With r2SCAN, we obtain for the Zr$_{Ti}$ defect in TiNbCo$_{4}$Al$_{2}$ (space group P-4m2) (1 in 4) an average DOS within approximately ±0.4 eV of the Fermi level of 0.766 states/eV per atom.